Calculations on a freestanding sheet of O2 Pt1 Zn1 (P4/nmm) (3-layer-thick film) with GGA-PBE yield an electron affinity of 5.1 eV. With DFT-LDA, we obtain for a freestanding sheet of Ge1 Sb2 Se1 Te3 (remark: doubtful) an electron affinity of 5.2 eV. With GGA-PBE, we obtain for the (010) surface of SnGeO4 (P21/c) (4.9 Å film) an electron affinity of 6.2 eV. Calculations on a sheet of Zr8S8Te3Se5 with GGA-PBE yield an electron affinity of 5.0 eV. Calculations on a (100) slab of Cs1 In1 Se3 (P21/c) (d_slab = 8.0 Å) with DFT-LDA yield an electron affinity of 3.2 eV. With GGA-PBEsol, we obtain for a (11-20) slab of As1 Ga2 N1 (R3m) (d_slab = 7.1 Å) an electron affinity of 4.4 eV. Calculations on a freestanding sheet of Ge2 S1 Se1 (Pmc21) (1 ML) with rev-vdW-DF2 yield an electron affinity of 3.5 eV. Calculations on the (110) surface of CuTlSe2 (I-42d) (6.2 Å film) with HSEsol yield an electron affinity of 4.7 eV. With PBEsol+D3(BJ), we obtain for a (11-20) slab of Al2 In1 N3 (P3m1) (d_slab = 9.8 Å) an electron affinity of 4.2 eV. Calculations on the (101) surface of Bi2O2Te (I4/mmm) (11.4 Å film) with GGA-PBEsol yield an electron affinity of 3.4 eV. Calculations on a (10-10) slab of Cd1 Mg2 O6 Zn3 (P31m) (d_slab = 9.9 Å) with r²SCAN yield an electron affinity of 3.9 eV. With PBE+rVV10L, we obtain for a freestanding sheet of Mo1 S4 W1 (Cm) (1 ML) an electron affinity of 4.0 eV. Calculations on a freestanding sheet of S1 Sb4 Se1 Te4 (Pm) (2-layer-thick film) with optB88-vdW (remark: doubtful) yield an electron affinity of 4.7 eV. Calculations on a freestanding sheet of Hf1 S2 Se2 Zr1 (Cm) (1 ML) with DFT-LDA (remark: doubtful) yield an electron affinity of 5.4 eV. With GGA-PBEsol, we obtain for the (100) surface of Ga2AlPAs2 (I-4m2) (7.9 Å film) an electron affinity of 4.2 eV. Calculations on a (110) slab of indium(III) antimonide-I (d_slab = 13.9 Å) with r²SCAN yield an electron affinity of 3.9 eV. In the lab, it shows an electron affinity of 4.59 eV (single crystal, (110) face, photoelectric threshold minus gap). With rev-vdW-DF2, we obtain for the (110) surface of CuScSe2 (I-42d) (6.0 Å film) an electron affinity of 4.3 eV. With HSE06@PBE, we obtain for a freestanding sheet of indium(II) telluride (InTe) (R3m) (3-layer-thick film) (remark: doubtful) an electron affinity of 3.9 eV. With GGA-PBE, we obtain for a (11-20) slab of Cd1 Sn1 Te3 (R3m) (d_slab = 8.8 Å) an electron affinity of 4.0 eV. With revPBE, we obtain for a (100) slab of zirconium oxide (ZrO2) (C2/m) (d_slab = 19.0 Å) an electron affinity of 2.5 eV. Measurements on ZrO2 (phase not stated) find an electron affinity of 2.4 eV. With HSE06@PBE, we obtain for the (001) surface of alpha-CsReO4 (I41/amd) (11.0 Å film) an electron affinity of 2.7 eV. Calculations on a (11-20) slab of Cd1 O3 Zn2 (P3m1) (d_slab = 6.7 Å) with PBEsol+D3 yield an electron affinity of 4.7 eV. With PBE+D3(BJ), we obtain for a (11-20) slab of CuPt-ordered GaAlAs2 (d_slab = 6.0 Å) an electron affinity of 4.9 eV. With HSE06@PBE, we obtain for a (10-10) slab of wurtzite gallium(III) arsenide (d_slab = 3.5 Å) an electron affinity of 3.2 eV. Measurements on GaAs (F-43m) find an electron affinity of 4.07 eV (300 K). With PBE+D3, we obtain for a (010) slab of K1 Sb1 (P21/c) (d_slab = 10.6 Å) an electron affinity of 3.1 eV. Calculations on a (110) slab of orthorhombic tridymite (silicon dioxide) (C2221) (d_slab = 4.4 Å) with DFT-LDA yield an electron affinity of 3.4 eV. Experimentally, SiO2 (phase not stated) has an electron affinity of 0.9 eV. Calculations on a (11-20) slab of As3 Ga2 In3 P2 (R3m) (d_slab = 6.2 Å) with GGA-PBEsol yield an electron affinity of 4.7 eV. Calculations on a (010) slab of B1 Be1 Li1 O3 (P-1) (d_slab = 11.9 Å) with LAK yield an electron affinity of 1.3 eV. Calculations on a (11-20) slab of yttrium monoaluminate (YAlO3) (R-3c) (d_slab = 5.3 Å) with DFT-LDA yield an electron affinity of 2.6 eV. Calculations on a (010) slab of Ge1 O4 Pb1 (Cmmm) (d_slab = 10.3 Å) with revPBE+D3(BJ) yield an electron affinity of 6.9 eV. Calculations on a (11-20) slab of Cs1 Lu1 S2 (P63/mmc) (d_slab = 9.9 Å) with DFT-LDA yield an electron affinity of 2.2 eV. Calculations on a sheet of InGaS2 (R3m) (4 layers) with PBE+D3(BJ) (remark: doubtful) yield an electron affinity of 4.2 eV.